{"formula": "Co(0001) (clean surface)", "case": "surface Co atom (bonded to 9 Co, and to N of the adsorbate; 0.2 Å above the adsorbate-free surface's top heavy atom) beside intact adsorbed N2, areal coverage of 1.19 per square nanometer", "xc": "PBEsol ΔSCF on r²SCAN+rVV10 geometries", "remark": "about the mean of a spin-split line", "ΔBE(Co 2p3/2) vs. the substrate peak [eV]": 0.02}
{"formula": "bare β-Si3N4(0001)", "case": "Co atom (bonded to 4 C and Co) of intact adsorbed dicobalt hexacarbonyl tert-butylacetylene, coverage 0.67 per nm²", "xc": "PBEsol ΔSCF on r²SCAN+rVV10 geometries", "remark": "not checked against measurements; the surface is metastable, as it has a lower form; partly dissociated, with a bond stretched by over 18%; at best metastable, as a reacted form is lower; a bond of the surface opens; less sure for a transition metal in a compound", "core-level Co 2p3/2 binding-energy shift (relative to Co bonded to 5 C and Co in gaseous CCTBA) [eV]": -0.89}
{"formula": "uncovered (111) face of CoSi2 with a terminal silicon–cobalt–silicon trilayer", "case": "surface Co atom (bonded to 7 Si, and to W of the adsorbate; 0.4 Å below the adsorbate-free surface's top heavy atom) beside intact adsorbed WCl5, areal coverage of 0.91 per square nanometer", "xc": "RPBE ΔSCF on r²SCAN+rVV10 geometries", "remark": "its lab check passed, but had no case like this; may be in another magnetic state; at best metastable, as a reacted form is lower", "ΔBE(Co 2p3/2) vs. the substrate peak [eV]": 0.08}
{"formula": "Ru(0001)-(2×2) with 0.25 ML of O in hcp sites", "case": "Co atom (in C12H9Co2O6; bonded to 5 C, and to 2 Ru of the surface) of reacted dicobalt hexacarbonyl tert-butylacetylene (split into C12H9Co2O6 (on O and Ru) and H (on Ru)), areal coverage of 0.57 per square nanometer", "xc": "r²SCAN ΔSCF on r²SCAN+rVV10 geometries", "remark": "not checked against measurements; other products may be lower; less sure for a transition metal in a compound", "core-level Co 2p3/2 binding-energy shift (relative to Co bonded to 5 C and Co in gaseous CCTBA, after adding the adsorbate-free surface's work function) [eV]": -2.37, "initial-state part of the Co 2p3/2 shift (relative to Co bonded to 5 C and Co in gaseous CCTBA, after adding the adsorbate-free surface's work function) [eV]": -0.11, "final-state (screening) part of the Co 2p3/2 shift (relative to Co bonded to 5 C and Co in gaseous CCTBA, after adding the adsorbate-free surface's work function) [eV]": -2.26}